{"compound": "pristine (001) facet of m-ZrO2", "system": "surface Zr atom (bonded to 6 O, and to S of the adsorbate; 1.1 Å below the adsorbate-free surface's top heavy atom) beside reacted EtSH (split into C2H5S (on Zr) and H (on O)), surface concentration Γ = 0.93 nm⁻²", "method": "PBEsol ΔSCF on r2SCAN+rVV10 geometries", "remark": "its lab check passed, but had no case like this; the surface is metastable, as it has a lower form; other products may be lower; less sure for a transition metal in a compound", "Zr 3d5/2 binding energy shift relative to the substrate peak [eV]": 0.12}